Within r²SCAN, Nb1 Ta1 Te8 V1 W1 [Cm, #8] is found to have a net magnetization of 0.16 μB/atom.